Q: What does transition-state theory on optB88-vdW//r2SCAN+rVV10 give for the reaction Mo(CO)5* + H2 → Mo(CO)5(H2) (which leaves the surface) on Mo(CO)6-treated amorphous SiO2 (4.1 OH/nm², Mo(CO)5 adsorbed, CO released) (1.45 nm² supercell, gas pressure 10 Pa) (remark: not checked against measurements; one patch of a glass that a learned potential made; the slab has a lower form)?
A: The Arrhenius activation energy for reaction from the adsorbed state (250 °C) is 0.46 eV, the common logarithm of the forward reaction rate coefficient (per second, from the adsorbed state) at 250 °C is 6.2, the log10 of the back-reaction rate constant in s⁻¹ at 250 °C is 11.1, the Arrhenius activation energy for product desorption into the gas phase at 250 °C is 0.85 eV, the log10 k in s⁻¹ for the product desorption step at 250 °C is 9.8 and the log10 of the reactive sticking probability at 250 °C is -6.3.